Compound	Case	Theory	Remark	Morse estimate of the anharmonic vibrational wave number [cm⁻¹]
SiO₂(101) (α-cristobalite, 4.9 single silanols/nm²)	band of the O-H stretch of weakly hydrogen-bonded OH bonded to B (one mode per cell) at the reacting site before the step B-O-H* + HfCl4 → B-O-HfCl3* + HCl (earlier: BCl3 binds at O-H and loses Cl as HCl, then H2O replaces the grafted group's Cl with OH, releasing HCl (twice)), A_cell = 1.6 nm²	r²SCAN+rVV10	such values missed their lab check in r2SCAN+rVV10; rough for a hydrogen-bonded group	3540